| Compound | Space group | System | Functional | Remark | Result |
|---|---|---|---|---|---|
| reaction 2/3 Ru3(CO)12(g) + 6 SiH2I2(g) → Ru2Si3(s) + 3 SiI4(g) + 8 CO(g) + 6 H2(g) | - | - | optB88-vdW//rev-vdW-DF2 | this method missed its lab check, putting depositions too far uphill | electronic reaction energy 3.22 eV; reaction free energy with each gas at 1 bar (200 °C) -3.41 eV; reaction free energy with each gas at 1 bar (300 °C) -4.66 eV; reaction free energy with each gas at 1 bar (400 °C) -5.89 eV |
| gas-phase protolysis Ir(acac)3 + HCl → Ir(acac)2Cl + Hacac | - | Hacac: acetylacetone (enol), acac: acetylacetonate | ωB97X-D3(BJ) | - | activation entropy at 298 K and 1 bar (from separated reactants, singlet path) -136.4 J/(mol K); zero-point contribution to the activation enthalpy (from separated reactants, singlet path) 8.6 kJ/mol |
| gas-phase reaction Bi(OiPr)3 → BiH(OiPr)2 + Me2CO | - | - | ωB97M-V//PBE0-D3(BJ) | not checked against measurements | reaction enthalpy at 298 K 95.4 kJ/mol; Gibbs energy of reaction at 298 K and 1 bar 35 kJ/mol; Gibbs energy of reaction at 500 K and 1 bar -8 kJ/mol; Gibbs energy of reaction at 700 K and 1 bar -50 kJ/mol |
| an isolated pair of neutral Mn and Ir atoms | - | lowest electronic state found, classical scattering by the repulsive part of the potential, Ir striking Mn at rest, by laboratory energy | scalar-relativistic r²SCAN | not checked against measurements | nuclear stopping cross section (at 450 eV) 622 eV Å²; nuclear stopping cross section (at 1350 eV) 1240 eV Å²; nuclear stopping cross section (at 4499 eV) 2420 eV Å²; nuclear stopping cross section (at 13496 eV) 4040 eV Å² |
| indium zinc oxide (amorphous, 1 In per 5 Zn) | - | In atom (bonded to 5 O; 3.91 Å from the defect) at interstitial H (charge -1; as H on metal; nearest metals Zn at 1.7 Å, Zn at 1.7 Å, In at 2.7 Å, In at 3.0 Å and Zn at 3.0 Å) | LAK on r²SCAN geometries | such values missed their lab check, which had only other elements; a learned potential made the glass; usually not the lowest form at this charge | quadrupole coupling C_Q of ¹¹⁵In 100 MHz |
| ZnInGaO4 | R3m | Fe on In's site, ordered model, charge +2, 3 unpaired electrons, no free-carrier scattering, 1e20 defects/cm³ | r²SCAN + T-matrix and Boltzmann transport | this method missed its lab check on dopants that give free carriers; the defect's scattering is probably a little low; leaves out scattering by the defect's spin or reorientation; the change in the bonds probably reaches beyond the atoms calculated; the real, disordered material conducts heat much less well | mean phonon-defect scattering rate (0.5 THz) 0.050 ns⁻¹; mean phonon-defect scattering rate (1 THz) 0.66 ns⁻¹; mean phonon-defect scattering rate (1.5 THz) 3.2 ns⁻¹; mean phonon-defect scattering rate (2 THz) 13 ns⁻¹; mean phonon-defect scattering rate (3 THz) 62 ns⁻¹; mean phonon-defect scattering rate (4 THz) 99 ns⁻¹ |
| activated complex in the gas-phase addition reaction between VOCl₃ and CH₃OH that gives V(CH₃O)(OH)Cl₃ | - | singlet pathway | ωB97X-D3(BJ) | - | magnitude of the imaginary frequency 1466 cm-1; total Hirshfeld charge on the first reactant's atoms -0.07 e |
| ZrN | Fm3̄m | free-standing 1.72 nm thick (111) film, 13 atomic layers, Zr-terminated on both sides, T = 300 K, transport along [101̄] | PBEsol on rescaled r²SCAN geometries | not checked against measurements; functionals differ widely on its moments; another spin state competes | ballistic conductance per width (Fermi level shifted by -0.2 eV) 15.9 G₀/nm; ballistic conductance per width (Fermi level shifted by -0.1 eV) 16.7 G₀/nm; ballistic conductance per width (Fermi level shifted by +0.1 eV) 17.8 G₀/nm; ballistic conductance per width (Fermi level shifted by +0.2 eV) 16.6 G₀/nm |
| Si(100)-(2×1) with the dangling bond of every dimer atom saturated by one H | - | Ru atom (in C7H10Ru; bonded to H and 5 C, and to 2 Si of the surface) of the adsorbed product of the step Si-H* + Ru(EtCp)(dmpd) → Si-Ru(EtCp)* + Hdmpd (dmpd = 2,4-dimethylpentadienyl), coverage 0.85 × 10¹⁴ cm⁻² | r²SCAN ΔSCF on r²SCAN+rVV10 geometries | its lab check passed, but had no case like this; its calibration, in a metal, may not carry over; the product may have lower forms; less sure, as electrons probably drifted into a level that the hole pulls down; less sure for a transition metal in a compound | core-level Ru 3d5/2 binding energy (from the vacuum level of the adsorbate-free surface, calibrated to one measured line) 284.70 eV |
| the reaction Ta(NH2)Br* → Ta(NH)Br* + H* on N-terminated ε-TaN(10-11) | - | - | harmonic transition-state theory on RPBE//rev-vdW-DF2 | - | log10 of the forward rate constant in s⁻¹ (200 °C) 4.4; log10 of the forward rate constant in s⁻¹ (300 °C) 5.9; log10 of the forward rate constant in s⁻¹ (400 °C) 7.0; log10 of the backward rate constant in s⁻¹ (300 °C, per site at unit coverages) -3.4 |
| amorphous indium gallium zinc oxide with an atomic ratio of In:Ga:Zn = 1:1:4 | - | Zn atom (bonded to 4 O; 3.45 Å from the defect) at an O vacancy holding one H (charge -1; as H on metal; the missing O was bonded to 1 Ga and 3 Zn; nearest metals Ga at 1.7 Å, Zn at 2.0 Å, Zn at 2.5 Å, Zn at 2.6 Å and Zn at 3.3 Å) | r2SCAN meta-GGA | such values missed their lab check; a learned potential made the glass; it may ionize in a larger cell; metals trap two of the electrons, and in HSE06 such forms are almost never as stable as charge +1; includes a lasting rearrangement of the glass | quadrupole coupling C_Q of ⁶⁷Zn 18.6 MHz; field-gradient asymmetry η 0.40 |
| gallium zinc oxide (amorphous, 2 Ga per 1 Zn) | - | O atom (bonded to 2 Ga and 1 Zn at 1.85 to 2.01 Å), pristine, quenched model 2 | r2SCAN meta-GGA | such values missed their lab check; a learned potential made the glass | quadrupole coupling C_Q of ¹⁷O 4.84 MHz; field-gradient asymmetry η 0.59 |
| CdPd₅Se | P4/mmm | structure optimized with r2SCAN | PBEsol + Boltzmann transport with a constant mean free path | the same calculation in r2SCAN missed its lab check; a component's sign depends on the scattering that is assumed | ordinary weak-field Hall coefficient at 295 K (negative if electron-like) (field along a) 3.88 ×10⁻¹⁰ m³/C; ordinary weak-field Hall coefficient at 295 K (negative if electron-like) (field along c) -3.84 ×10⁻¹⁰ m³/C; ordinary weak-field Hall coefficient at 295 K (negative if electron-like) (averaged over directions) 1.31 ×10⁻¹⁰ m³/C |
| heavily doped Ge (Fd-3m) with P substituting for 1.85% of the host atoms (8.1×10²⁰ cm⁻³) | - | neutral dopants arranged periodically, fixed undoped r2SCAN cell, without spin-orbit interaction, E_c evaluated at L | HSE06 on r²SCAN geometries | this method missed its lab check; the sampled k-points may miss some valleys | rise of the absorption edge (undoped host with as many electrons in jellium) 0.474 eV; optical effective mass (undoped host with as many electrons in jellium) 0.175 m_e; unscreened plasma energy (undoped host with as many electrons in jellium) 2.53 eV |
| gaseous MoH(CO)5 | - | name: pentacarbonylhydridomolybdenum | ωB97X-D3(BJ) | - | zero-point energy 1.279 eV |
| HfO₂/N-incorporated SiO₂ on (001) silicon | - | O atom (bonded to 2 Si at 1.65 to 1.71 Å with an angle of 142°; 2.9 Å from the defect's centre; 1.2 Å into the amorphous SiO2 from the Si/SiO2 interface at the channel's upper face) at a Si dangling bond (backed by three Si) (charge 0; spin moment 1 μB; 1.1 Å into the Si from the Si/SiO2 interface at the channel's upper face) in a stack | PBEsol ΔSCF on HSE06 geometries | atoms' shifts narrowly missed their lab check; one small model of the interface; the mean of any spin-split line | core-level O 1s binding-energy shift (relative to the same atom without the defect) -0.07 eV |
| CuAu-I ordered InGaAs2 | P-4m2 | vacancy of In next to interstitial H, In and Ga in alternate (001) planes (the real alloy is mostly random), charge -2 | r2SCAN meta-GGA | - | Bader charge of As (one atom 2.1 Å from the defect's centre) -0.28 e; Bader charge of As (one atom 2.4 Å from the defect's centre) -0.56 e; Bader charge of As (mean over 2 atoms 2.6 Å from the defect's centre) -0.54 e; Bader charge of Ga (mean over 2 atoms 3.7 Å from the defect's centre) 0.67 e; Bader charge of In (one atom 3.7 Å from the defect's centre) 0.70 e; Bader charge of Ga (mean over 2 atoms 4.0 Å from the defect's centre) 0.64 e |
| OSiO(a) → SiO(a) + O(a) on NiAl(110)-Al/Ni | - | - | harmonic transition-state theory on rev-vdW-DF2 | this method missed its lab check on barriers | log10 of the forward rate constant in s⁻¹ (200 °C) 4.4; log10 of the forward rate constant in s⁻¹ (300 °C) 5.9; log10 of the forward rate constant in s⁻¹ (400 °C) 6.9; log10 of the backward rate constant in s⁻¹ (300 °C, per site at unit coverages) 11.6 |
| bare β-Ga₂O₃ (010) surface | - | surface Ga atom (bonded to 6 O; 1.5 Å below the surface's top heavy atom; one of 4 alike) | PBEsol ΔSCF on r²SCAN+rVV10 geometries | its lab check passed, but had no case like this; the surface is metastable, as it has a lower form | core-level Ga 2p3/2 binding-energy shift (relative to the substrate's own line) -0.01 eV |
| gas-phase dissociative electron attachment e⁻ + Hf(OMe)4(OH2) → Hf(OMe)3(OH2) + OCH3⁻ | - | - | ωB97M-V//ωB97X-D3(BJ) | not checked against measurements | thermochemical threshold energy at 0 K 3.68 eV |
| amorphous SiO₂ with 4.1 OH per 100 Å² of surface | - | reaction O-[C4H12NSi]* + MoOF4 → O-MoOF3* + [C4H12NSi]F at a full inhibitor layer of bis(dimethylamino)dimethylsilane (bound by SiMe2(NMe2)2 + H* → SiC4H12N* + C2H7N; 2.1 per nm²), 1.45 nm² surface unit cell, gas-phase pressure of 10 Pa | transition-state theory on rev-vdW-DF2//r²SCAN+rVV10 | not checked against measurements; one patch of a glass that a learned potential made; the slab has a lower form; with estimated vibrations | log10 of the net rate per site in s⁻¹, ignoring competing reactions (250 °C) -12.4; log10 of the net rate per site in s⁻¹, ignoring competing reactions (400 °C) -9.8; log10 of the net rate per site in s⁻¹, ignoring competing reactions (550 °C) -8.2 |
| TiO₂ in the rutile structure with Te occupying 3 of the Ti sites in 8 formula units | - | one quasi-random cell, stress-free, space group C2, the ideal rutile cell's axes a ≤ b, single domain at 0 K and fixed strain | r²SCAN+rVV10 with PBEsol's Born charges and ε∞ | this method missed its lab check; the cell is polar, so this may be a frozen ferroelectric's response; undoped rutile TiO2 comes out much too soft | lowest principal static permittivity 13.5; middle principal static permittivity 84.1; highest principal static permittivity 92.5 |
| wurtzite-structure AlN with 8.33% of its cation sites occupied by B | - | (0001) layer biaxially strained by +1%, one quasi-random Al₄₄B₄N₄₈ structure, one polar domain | r2SCAN meta-GGA | not checked against measurements | elastic constant C11 400 GPa; elastic constant C12 126 GPa; elastic constant C13 109 GPa; elastic constant C33 367 GPa; elastic constant C44 131 GPa |
| gas-phase DI channel e⁻ + ScI₂(OH) → 2e⁻ + ScI(OH)⁺ + I | - | - | PBE0-D3(BJ)//ωB97X-D3(BJ) | not checked against measurements | thermochemical threshold energy at 0 K 10.23 eV |
| F⁺ fragment ion production via e⁻ + ReOF₂ → ReOF + F⁺ + 2e⁻ in the gas phase | - | - | B2GP-PLYP-D3(BJ)//ωB97X-D3(BJ) | not checked against measurements | thermochemical threshold energy at 0 K 22.86 eV |
| wurtzite-structured ZnO(101̄0) with no adsorbates | - | reaction MoO2Cl* → MoO2* + Cl* (further dissociation; following MoO2Cl2 → MoO2Cl* + Cl*; the grafted Mo is bonded to two O of the surface), 1.34 nm² supercell | r²SCAN+rVV10 | - | zero-point correction to the activation barrier -0.01 eV; zero-point correction to the reaction energy -0.01 eV |
| monoclinic ZrO₂ | P2₁/c | Os_Zr, μ_tot(q = -3) = 1 μB, μ_tot(q = -4) = 0 μB, q = -3 in a metastable atomic configuration | HISS | one charge is never the lowest (negative U); this method missed its lab check | transition level above valence band (-3/-4) 4.95 eV; transition level below conduction band (-3/-4) 1.19 eV |
| gaseous SbI2 | - | name: antimony diiodide | CCSD(T)//ωB97X-D3(BJ) | not checked against measurements | vertical ionization energy 7.67 eV; adiabatic ionization energy 7.75 eV |
| gaseous (tert-butylimido)tris(diethylamido)niobium (Nb(NtBu)(NEt2)3) | - | N atom (bonded to 2 C and Nb; one of 3 alike), single molecule in vacuum | r²SCAN ΔSCF on r²SCAN+rVV10 geometries | its lab check passed, but lacked some of these elements | core-level N 1s binding energy (from the vacuum level, calibrated to one measured line) 402.59 eV; core-level N 1s binding-energy shift (relative to N bonded to 3 H in gaseous NH3) -2.93 eV; initial-state part of the N 1s shift (relative to N bonded to 3 H in gaseous NH3) -0.28 eV; final-state (screening) part of the N 1s shift (relative to N bonded to 3 H in gaseous NH3) -2.65 eV |
| amorphous HfO₂ with 6.7 OH per 100 Å² of surface | - | reaction O-H* + HfCpCl3 → O-Hf(C5H5)Cl2* + HCl (HfCpCl3 = trichloro(cyclopentadienyl)hafnium) at a full inhibitor layer of (dimethylamino)trimethylsilane (bound by SiMe3(NMe2) + H* → SiC3H9* + C2H7N; 2.5 per nm²), less one molecule per cell,, 1.19 nm² surface unit cell, gas-phase pressure of 10 Pa | transition-state theory on r²SCAN+rVV10 | not checked against measurements; one patch of a glass that a learned potential made; with estimated vibrations | log10 of the net rate per site in s⁻¹, ignoring competing reactions (150 °C) -1.0; log10 of the net rate per site in s⁻¹, ignoring competing reactions (250 °C) -1.0; log10 of the net rate per site in s⁻¹, ignoring competing reactions (350 °C) -1.2 |
| amorphous Al2O3 with 7.2 OH per nm² | - | reaction O-H* + MoCl5 → O-MoCl4* + HCl, 1.11 nm² cell | optB88-vdW//r²SCAN+rVV10 | not checked against measurements; one patch of a glass that a learned potential made; the slab has a lower form | reaction energy (from the separated reactants to the separated products, with the surface annealed) -1.60 eV |
| H-covered 4H-SiC(11-20) | - | neutral N atom on C's site, 1.07 nm² cell | r²SCAN+rVV10 | this method missed its lab check; includes a rearrangement of the surface; may include the trapping of the dopant's carrier | segregation energy from the fifth atomic layer to the second atomic layer (negative if favourable) 0.02 eV |